Formula & Symmetry & Case & Functional & Remark & Result \\
\hline
monoclinic ThAg2K2S4 & C2/m, no. 12 & - & optB88-vdW & - & average volume per atom 25 A^3/atom \\
rhombohedral Al2CO & R-3m, no. 166 & +2% biaxial strain in the (11-20) plane & HSE & without LO-TO splitting & highest optical phonon frequency at Γ 759 cm⁻¹ \\